Q: What does GW (G0W0@LDA) give for ordered Sc0.5In0.5N (P4/mmm)?
A: The calculated VBM–CBM gap is 1.59 eV.

Task: estimate the r2SCAN result for titanium orthosilicate (Cmmm) (remark: without LO-TO splitting).
Answer: highest optical phonon frequency at Γ 874 cm^-1

Q: What does LDA give for MnNi3 (Pm-3m) (-1.6% biaxial strain in the (110) plane)?
A: The mean Fermi speed is 1.948 10⁵ m/s, the spin polarisation near the Fermi level is 26.82 %, the highest spin moment of any atom is 2.653 μB, the strain energy is 7.471 meV per atom and the avg. in-plane stress (+ = tension) is -7.440 GPa.
Experiment gives unstrained MnNi3 (Pm-3m) an ordered moment of 3.18 μB (for Mn, ordered alloy, average Mn moment).

Task: estimate the GFN1-xTB (tight binding) result for ordered Hf0.25Zr0.25Ti0.5S2 (Pm) (-1.2% biaxial strain in the (001) plane) (remark: doubtful: it relaxed to a cell whose proportions differ from the given one's by over 8%).
Answer: hole effective mass m_h* harmonically averaged over directions 0.868 m0, strain energy 2.237 meV per atom and avg. in-plane stress (+ = tension) -1.635 GPa

Q: What does LDA give for InCo2ZrSc (Cmmm) (at 2.5 GPa)?
A: The lattice parameter along the a axis is 9.629 angstrom, the unit cell dimension b is 9.901 angstrom, the lattice constant c is 3.266 angstrom, the ρ is 7.868 g/cc, the mean nearest-neighbor separation is 2.532 angstrom and the shortest Co–neighbor distance in the first coordination shell is 2.335 angstrom.

Q: What does PBEsol give for NiCrB8 (C2/m)?
A: The formation enthalpy is -0.04 eV per atom.

Q: What does PBE give for delafossite CuAlO2 (R-3m) (+2.4% biaxial strain in the (0001) plane)?
A: The strain energy is 10.96 meV per atom and the avg. in-plane stress (+ = tension) is 7.106 GPa.

Q: What does PBE0 give for ordered CdTe0.75Se0.25 (P-43m) (on the lattice of Hg4Te3Se)?
A: The calculated minimum direct energy gap is 2.032 eV.